When Lu2NiTiO6 [R-3] is calculated with r²SCAN+U, the mean combined spin moment of each Ni atom and the polarization it induces is 2 μB.
When Ba2CaCu2ZnO6 [P4/mmm] is calculated with r2SCAN, the mean combined spin moment of each Cu atom and the polarization it induces is 0.58 μB.
When FePt2Al4 [R-3m] is calculated with r2SCAN, the mean combined spin moment of each Fe atom and the polarization it induces is 1.91 μB.
When Al2VS4 [C2/m] is calculated with r2SCAN, the mean combined spin moment of each V atom and the polarization it induces is 2.86 μB.
We ran r²SCAN+U on CuCd(AsO4)(OH) [Pnma] and found that its mean combined spin moment of each Cu atom and the polarization it induces is 1 μB.
We ran r²SCAN+U on FeTiTaO6 [P42nm] and found that its mean combined spin moment of each Fe atom and the polarization it induces is 5 μB.
When distrontium cuprate [Immm] is calculated with r2SCAN, the mean combined spin moment of each Cu atom and the polarization it induces is 0.55 μB.
We ran r2SCAN on IrPtCu2 [R-3m] and found that its mean combined spin moment of each Ir atom and the polarization it induces is 0.45 μB.